First-principles data

Task: estimate the HSE06 hybrid DFT result for ordered Sn₀.₅Si₀.₅O₂ in Immm.
Answer: calculated VBM–CBM gap 3.76 eV

Q: What does PBE0 give for the (11-20) surface of In2CS in R3m (5.8 Å film)?
A: The calculated VBM–CBM gap is 1.66 eV.

Q: What does DFT-LDA give for ordered BaHf₀.₅Zr₀.₅O₃ in P4/mmm?
A: The calculated VBM–CBM gap is 3.30 eV.

Task: estimate the DFT-LDA result for ordered Mg₀.₅Zn₀.₅S₀.₂₅Te₀.₇₅ in Pmm2.
Answer: calculated VBM–CBM gap 1.18 eV

Q: What does DFT-LDA give for a freestanding sheet of FeSe (iron selenide) in P4/nmm (1L nanosheet) (remark: doubtful)?
A: The calculated VBM–CBM gap is 0.00 eV.

Q: What does HSE06@PBE give for the (110) surface of zinc-blende GaAs in F-43m (10.2 Å film)?
A: The calculated VBM–CBM gap is 1.47 eV.
As measured, bulk GaAs (sphalerite, F-43m) has a band gap of 1.43 eV (at Γ).

Task: estimate the DFT (PBEsol) result for Ba4Si3GeO12 in P1.
Answer: calculated VBM–CBM gap 4.17 eV

Q: What does PBE+D3(BJ) give for a (001) film of LiAg2 (about 14 Å thick ({0001} on the underlying hexagonal axes), with Cu for the outermost Ag)?
A: The calculated VBM–CBM gap is 0.00 eV.

Q: What does r2SCAN meta-GGA give for the (010) surface of brookite TiO2 in Pbca (9.2 Å film)?
A: The calculated VBM–CBM gap is 2.96 eV.
Experimentally, bulk TiO2 (brookite, Pbca) has a band gap of 3.2 eV (approximate).

Task: estimate the DFT (PBE) result for the (11-20) surface of FeCoNi in P3m1 (6.1 Å film).
Answer: calculated VBM–CBM gap 0.00 eV

Q: What does DFT-LDA give for MnAlO₂Cl₂ in Pmm2?
A: The calculated VBM–CBM gap is 0.00 eV.

Q: What does DFT-LDA give for a freestanding sheet of 2H-molybdenum ditelluride (1L nanosheet)?
A: The calculated VBM–CBM gap is 1.13 eV.
In the lab, MoTe2 (P63/mmc) shows an optical gap of 1.1 eV (monolayer, direct).